First-principles data

r2SCAN meta-GGA run on reduced-density amorphous InGaZnO4 (ρ = 5.53 g cm⁻³), Ga atom (neighbours O at 1.80, 1.81, 1.84 and 1.95 Å; nearest metal Zn at 3.06 Å; 2.32 Å from the defect) at interstitial H (charge +1; as a hydroxyl; nearest metals Ga at 2.3 Å, Zn at 2.6 Å, Zn at 2.9 Å, Zn at 3.6 Å and Zn at 3.6 Å) (remark: such values missed their lab check; a learned potential made the glass; includes a lasting rearrangement of the glass) finished: ⁷¹Ga QCC (C_Q) = 22.5 MHz, asymmetry ηQ of the quadrupole coupling tensor = 0.32